Calculated properties

| Compound | Case | Functional | Remark | Quadrupole coupling C_Q of ¹⁷O [MHz] |
|---|---|---|---|---|
| amorphous InGaZnO4 | O atom (bonded to 1 In, 1 Ga and 2 Zn; 3.94 Å from the defect) at an O vacancy (charge +2; the missing O was bonded to 1 In and 3 Zn; nearest metals Zn at 2.0 Å, In at 2.2 Å, Zn at 2.4 Å, Zn at 2.7 Å and Zn at 3.3 Å) | HSE06 on r²SCAN geometries | such values missed their lab check; a learned potential made the glass; includes a lasting rearrangement of the glass; the sign means little, as η is near 1 | 3.08 |